First-principles data

| Crystal | Space group | Method | Formation energy [eV per atom] | lab value |
|---|---|---|---|---|
| ZnS₂O₆·6H₂O | P1̄ | r²SCAN+rVV10 | -1.2 | ZnS2O6(H2O)6 (phase not stated): formation enthalpy = -735.2 kcal/mol (298 K) |
| La₃Ni₄In₇ | C2/m | DFT (r2SCAN) | -0.5 | - |
| K₃ZnNp₂O₉ | P3̄m1 | DFT (r2SCAN) | -2.5 | - |
| BaLaCuCoO5 | P4mm | r²SCAN+U | -2.3 | - |
| KCu₃Cl₆ | C2/m | r²SCAN+U | -1.0 | - |
| PdAuGe₂ | P3̄m1 | DFT (r2SCAN) | -0.1 | - |
| PdSe2Br2 | C2/m | r²SCAN+rVV10 | -0.3 | - |
| MgSc₂Zr₃N₆ | C2/m | DFT (r2SCAN) | -1.9 | - |
| MgCrSF₅ | P1 | r²SCAN+U | -2.7 | - |
| KP3O8 | P-3 | DFT (r2SCAN) | -2.3 | - |
| TmCoC | P4₂/mmc | DFT (r2SCAN) | -0.4 | - |
| Cs₂AgAmI₆ | Fm3̄m | r²SCAN+rVV10 | -1.3 | - |
| Au₇Ga | Fm3̄m | DFT (r2SCAN) | 0.0 | - |
| Sc₂Hf₂Zr₅ | C2/m | DFT (r2SCAN) | 0.1 | - |
| Rb₂TlInF₆ | Fm3̄m | DFT (r2SCAN) | -2.7 | - |
| CoNi₆Sb | P4/mmm | DFT (r2SCAN) | 0.0 | - |